CaSnF₆ in R-3, Ga at the Sn position, 1 in every 4 substituted by rSCAN -> net spin moment of the cell 1 μB, largest spin moment on one atom 0.148 μB
Na₃CaLuSe₄ in P-43m, neutral Na-on-Lu antisite defect, supercell size: 36 atoms by PBEsol -> net spin moment of the cell 2 μB, largest spin moment on one atom 0.133 μB
Sr2MgWO6 in I4/m, neutral W-on-Mg antisite, 40-atom cell by r2SCAN+D3(BJ)-ATM (remark: doubtful) -> net spin moment of the cell 2 μB, largest spin moment on one atom 0.669 μB
NaMgBO₃ in C2/c, Si at the B position, 1 in every 6 substituted by PBE+D3 -> net spin moment of the cell 1 μB, largest spin moment on one atom 0.662 μB
Mg2GeSiN4 in I-4, neutral Mg vacancy (site 2 of 2), 40-atom cell by revTPSS -> net spin moment of the cell 2 μB, largest spin moment on one atom 0.278 μB
ZrO₂ (zirconium oxide) in Ccce, F at the O position, +1.5% equibiaxial strain parallel to (110), F doping level 25% by PBE (remark: doubtful: the moment doesn't fit the electron count, so bands are partly filled on this k-mesh) -> net spin moment of the cell 0.578 μB, largest spin moment on one atom 0.156 μB
MgZnGeO4 in C2/m, N substituting for O (site 1 of 3), 12.5% N by PBE -> net spin moment of the cell 1 μB, largest spin moment on one atom 0.402 μB
CuInGeSe4 in I-4, neutral In vacancy, 35-atom cell by PBEsol -> net spin moment of the cell 0.963 μB, largest spin moment on one atom 0.052 μB